DFT results

crystal, space group, functional, E_f [eV/atom]
rhombohedral Zr4TaC3N2, R-3m, SG4, -1.3